Simulation summary

When KC2O4N5·2H2O [P1] is calculated with r²SCAN+rVV10, the K0 is 19 GPa. When K2ZnGe2O6 [C2221] is calculated with r²SCAN shifted to the HSE06 gap, the refractive index n along [100] at λ = 589 nm is 1.67, the refractive index along the b axis at 589 nm is 1.69 and the refractive index at 589 nm for light polarized along c is 1.67.